First-principles data

r²SCAN predicts that AgGaSTe (space group Cc, no. 9) (remark: without LO-TO splitting) has a highest zone-center phonon of 326 cm-1.